## gaseous TiBr4, 10 Pa diluted in 100 Pa N2
ωB97M-V//PBE0-D3(BJ) results
remark: not checked against measurements
log10 of the equilibrium share of formula units existing as monomer at 100 °C: 0.0
log10 of the equilibrium share of formula units existing as monomer at 200 °C: 0.0
log10 of the equilibrium share of formula units existing as monomer at 300 °C: 0.0
log10 of the equilibrium share of formula units existing as monomer at 400 °C: 0.0

## gaseous AlCl3, 10 Pa diluted in 100 Pa N2
PBE0-D3(BJ) results
remark: not checked against measurements
log10 of the equilibrium share of formula units existing as monomer at 100 °C: -3.2
log10 of the equilibrium share of formula units existing as monomer at 200 °C: -1.2
log10 of the equilibrium share of formula units existing as monomer at 300 °C: -0.1
log10 of the equilibrium share of formula units existing as monomer at 400 °C: 0.0

## gaseous TaCl5, 10 Pa diluted in 100 Pa N2
r²SCAN-D4//PBE0-D3(BJ) results
remark: not checked against measurements
log10 of the equilibrium share of formula units existing as monomer at 100 °C: 0.0
log10 of the equilibrium share of formula units existing as monomer at 200 °C: 0.0
log10 of the equilibrium share of formula units existing as monomer at 300 °C: 0.0
log10 of the equilibrium share of formula units existing as monomer at 400 °C: 0.0

## gaseous Sc(N(CH3)2)3, 10 Pa diluted in 100 Pa N2
ωB97M(2)//PBE0-D3(BJ) results
remark: not checked against measurements
log10 of the equilibrium share of formula units existing as monomer at 100 °C: -11.6
log10 of the equilibrium share of formula units existing as monomer at 200 °C: -7.7
log10 of the equilibrium share of formula units existing as monomer at 300 °C: -5.2
log10 of the equilibrium share of formula units existing as monomer at 400 °C: -3.4